Simulation summary

DFT-PBEsol predicts that Ca2SrAs2P [Amm2] has a cell volume per atom of 26.3 Å3/atom.

hybrid DFT (HSE06) predicts that the (110) surface of PtRhMnMg [F-43m] (4.3 Å thick film) has a computed energy gap of 0.00 eV.

DFT (LDA) gives the (111) surface of MoO2 [Fm-3m] (8.5 Å thick film) a computed energy gap of 0.00 eV.

PET-MAD-S 1.6 (machine-learned potential) gives Hf3TiS2Se4Te2 [Cm] (remark: doubtful: it includes the strain energy of another functional's geometry) a formation energy of -1.41 eV atom⁻¹.

r²SCAN-L predicts that In substituting for Ge (site 6 of 8) in Ge4Si3 [Cm] (1 in 24) (remark: doubtful: it includes the strain energy of another functional's geometry) has a substitutional energy of 0.82 eV.

DFT (r2SCAN) predicts that the (11-20) surface of CrB2 [R-3m] (8.7 Å thick film) (remark: doubtful: it includes the strain energy of another functional's geometry) has a specific surface energy of 3.21 J/m2.

r²SCAN+D3(BJ) predicts that a sheet of WNbS3Se [Pm] (thickness 1 layer) has a formation energy of -0.96 eV atom⁻¹.

DFT (r2SCAN) predicts that a (100) film of Co3Si (~8 Å thick, outermost Co replaced by Rh) has a net spin moment of 0.66 μ_B/atom.